Simulation summary

At the DFT (r2SCAN) level, a Mn3Ru(010) slab (Cmcm) shows a surface energy of 1.9 J/m².

According to r2SCAN+rVV10, ordered CdSe0.5S0.5 (P-4m2) has an E_f of -0.7 eV/atom.

According to DFT (r2SCAN), Ti3Cu4Al2 (P63/mcm) has a highest magnetic moment on any atom of 1.02 μB, a magnetization of 0.39 T, a Fermi-level spin polarization magnitude of 9 % and an energy of the lowest non-ferromagnetic order relative to the ferromagnetic state of 26 meV per magnetic atom.

At the r2SCAN+rVV10 level, ordered Hg0.75Cd0.25Te (P-43m) shows a volume per atom of 35 Å3/atom.

According to HSEsol, Cu7CdIn8Te16 (I-4) has a crystallographic density D_x of 6.03 g/cm³ and an energy above the convex hull of competing phases of 37 meV atom⁻¹.

According to DFT (r2SCAN), V5Ga2B2C (R-3m) has a volume per atom of 12 Å3/atom.

According to r2SCAN+U, Cu2Sc2O5 (Pna21) has a magnetic moment per atom of 0.0 μB per atom.

According to hybrid DFT (HSE06), c-Zr3N4 (I-43d) has a calculated direct gap E_g^dir of 1.56 eV. Experiment gives it a band gap of 1.6 eV (cubic Th3P4 type, direct; spectroscopy combined with theory, soft X-ray spectroscopy).

At the DFT (r2SCAN) level, Sr4ZnSi3 (Amm2) shows a rigidity modulus of 30 GPa and a tensile modulus of 72 GPa.

According to DFT (r2SCAN), the (11-20) surface of Ba3AgN (P63/mmc) has a surface energy of 0.3 J/m².

According to DFT (r2SCAN), a BaCa2Al2Si2(013) slab (Immm) has an E_vac − E_F of 2.3 eV.

At the DFT (r2SCAN) level, Sc6AsSe5 (C2/m) shows a bulk modulus of 84 GPa.

At the HSEsol level, Ga16MoTe7Se32 (I4/m) (remark: the magnetic order is undecided) shows a highest magnetic moment on any atom of 2.78 μB and a magnetization of 0.03 T.

According to r2SCAN (on a learned potential's structures, which DFT didn't relax again where its forces were small, with any size correction from that potential's own relaxations), CaV2O6 (C2/m) (remark: here with no correction for the supercell's size) has a migration energy E_m of Cu_i along the easiest route of 0.34 eV.

At the r2SCAN+rVV10 level, stillwellite-type BaBAsO5 shows a crystallographic density D_x of 4.63 g/cm³, an energy above the convex hull of competing phases of -9 meV atom⁻¹ and a cohesive energy per atom of 5.67 eV/atom.

According to r2SCAN+rVV10, Hg3SiS2F6 (P-3m1) has a magnetic moment per atom of 0.0 μB per atom.

According to DFT (r2SCAN), a neutral vacancy on the N sublattice (VN) in Na2SiN2 (Ibam) has a total magnetic moment change ΔM upon vacancy formation of 1 μB.

According to r2SCAN+U, a neutral vacancy on the O sublattice (v_{O}) in MgVO2 (R-3m) (O-rich) has a formation energy of 6.4 eV.

According to DFT (r2SCAN), ReAl2 (Fddd) has a volume per atom of 14 Å3/atom.

According to r2SCAN+rVV10, Cu at an interstitial site (Cu_{i}) in Sr2TmInSe5 (Cmc21) (remark: 4f moments left out) has a Cu binding energy (one added atom) of -1.76 eV, a relaxation volume Ω_rel of an interstitial copper atom of 15.7 Å3 and a total magnetic moment of the cell with one extra Cu atom relative to the pristine cell of 0.00 μB.

At the DFT (r2SCAN) level, NiGaO3 (P-1) shows an E_f of -1.5 eV/atom.

At the DFT (r2SCAN) level, Ba3Ru2O9 (R-3m) shows an E_f of -2.0 eV/atom.

According to r2SCAN+rVV10, L21 ThAu2In has an E_f of -0.7 eV/atom.

At the DFT (r2SCAN) level, GdMnAl4 (Cmcm) shows a crystallographic density D_x of 4.87 g/cm³, an energy above the convex hull of competing phases of 91 meV atom⁻¹, a cohesive energy per atom of 3.93 eV/atom and a DOS at E_F of 0.43 per eV per atom.